Simulation summary

compound; space group; system; theory; remark; result
cubic Y2O3; Ia-3; N on O's site next to a vacancy of O, charge +1, atom: Y with 1 N at 2.17 Å and 4 O at 2.18 to 2.31 Å, 2.2 Å from the defect; r2SCAN meta-GGA; -; "net Bader charge on Y in the ground state 2.05 e; Y Bader charge variation ΔQ with respect to the perfect lattice -0.15 e"
added Y atom in a-Si4O5N2; -; charge 0, mean over cells; r2SCAN meta-GGA; a learned potential made the glass; "Bader charge of Y in the initial-state minimum before the hop 1.66 e; total spin moment at the initial state (IS) of the hop 1 Bohr magnetons; nearest-neighbor distance of Y in the initial state of migration 2.17 Å; host strain energy at the start of the migration path 7.70 eV"